- Ge/Si0.03125Ge0.96875 on Si0.5Ge0.5(001): HSE06 with spin–orbit coupling conduction band offset ΔE_c (positive if lower in the first layer) 0.00703 eV, valence band offset ΔE_v (positive if lower in the second layer) 0.0307 eV, calculated band gap E_g of the first layer 0.681 eV, calculated band gap E_g of the second layer 0.719 eV
- Ge₀.₅₃₁₂₅Si₀.₄₆₈₇₅/Sn₀.₀₉₃₇₅Si₀.₉₀₆₂₅ heterojunction, strained to Si₀.₅Ge₀.₅ (001): HSE06 with spin–orbit coupling conduction band offset ΔE_c (positive if lower in the first layer) -0.278 eV, valence band offset ΔE_v (positive if lower in the second layer) 0.152 eV, calculated band gap E_g of the first layer 0.965 eV, calculated band gap E_g of the second layer 0.839 eV
- AlP/GaP heterojunction, strained to AlAs₀.₀₆₂₅P₀.₉₃₇₅ (001): HSE06 with spin–orbit coupling conduction band offset ΔE_c (positive if lower in the first layer) 0.521 eV, valence band offset ΔE_v (positive if lower in the second layer) -0.637 eV, calculated band gap E_g of the first layer 2.23 eV, calculated band gap E_g of the second layer 2.11 eV; vs measured: the interface of AlP with GaP (zincblende): valence band offset 0.55 eV (GaP's edge is the higher)
- InSb₀.₁₈₇₅As₀.₈₁₂₅/Al₀.₃₁₂₅In₀.₆₈₇₅As heterojunction, strained to In₀.₈₁₂₅Al₀.₁₈₇₅As (001): HSE06 with spin–orbit coupling conduction band offset ΔE_c (positive if lower in the first layer) 0.361 eV, valence band offset ΔE_v (positive if lower in the second layer) 0.423 eV, calculated band gap E_g of the first layer 0.110 eV, calculated band gap E_g of the second layer 0.894 eV
- Mg₀.₇₅Hg₀.₂₅S/Zn₀.₄₃₇₅Cd₀.₅₆₂₅S₀.₇₅Te₀.₂₅ heterojunction, strained to GaAs (110): HSE06 with spin–orbit coupling conduction band offset ΔE_c (positive if lower in the first layer) -0.0327 eV, valence band offset ΔE_v (positive if lower in the second layer) -1.16 eV, calculated band gap E_g of the first layer 2.89 eV, calculated band gap E_g of the second layer 1.70 eV
- GaAs/InP heterojunction, strained to In₀.₇₅Ga₀.₂₅P (001): HSE06 with spin–orbit coupling conduction band offset ΔE_c (positive if lower in the first layer) -0.0161 eV, valence band offset ΔE_v (positive if lower in the second layer) 0.435 eV, calculated band gap E_g of the first layer 0.992 eV, calculated band gap E_g of the second layer 1.41 eV; vs measured: the interface of InP with GaAs: conduction band offset 0.43 eV (in size)
- GaSb₀.₁₂₅As₀.₈₇₅/Al₀.₇₅Ga₀.₂₅As₀.₆₈₇₅Sb₀.₃₁₂₅ heterojunction, strained to GaAs (001): HSE06 with spin–orbit coupling conduction band offset ΔE_c (positive if lower in the first layer) 0.205 eV, valence band offset ΔE_v (positive if lower in the second layer) 0.0777 eV, calculated band gap E_g of the first layer 1.06 eV, calculated band gap E_g of the second layer 1.34 eV
- GaAs/In₀.₁₂₅Al₀.₁₂₅Ga₀.₇₅As₀.₈₇₅Sb₀.₁₂₅ heterojunction, strained to GaAs (001): HSE06 with spin–orbit coupling conduction band offset ΔE_c (positive if lower in the first layer) -0.0302 eV, valence band offset ΔE_v (positive if lower in the second layer) -0.200 eV, calculated band gap E_g of the first layer 1.30 eV, calculated band gap E_g of the second layer 1.07 eV